## GaO8RbSe2 [P-3]
r2SCAN results
formation energy: -1.24 eV per atom

## K3NpSe6Ti2 [C2/m]
r2SCAN+rVV10 results
formation energy: -1.53 eV per atom

## Ba2Si2Zn [C2/m]
r2SCAN results
formation energy: -0.42 eV per atom

## ScFe2Ge2 [I4/mmm]
r2SCAN results
formation energy: -0.39 eV per atom

## Ti2Pd5Cu [I4/mmm]
r2SCAN results
formation energy: -0.52 eV per atom

## Ti2W5 [R-3m]
r2SCAN results
formation energy: -0.06 eV per atom

## Pt2RhTi5 [P-4m2]
r2SCAN results
formation energy: -0.82 eV per atom

## Ga3MnRh4 [Pmmm]
r2SCAN results
formation energy: -0.72 eV per atom

## B2Co2Ho [I4/mmm]
r2SCAN results
formation energy: -0.55 eV per atom

## Cu4Ge4Tb3 [Immm]
r2SCAN results
formation energy: -0.70 eV per atom

## BaGeIrSn [P4/nmm]
r2SCAN results
formation energy: -0.60 eV per atom

## AgAl3Y3 [C2/m]
r2SCAN results
formation energy: -0.46 eV per atom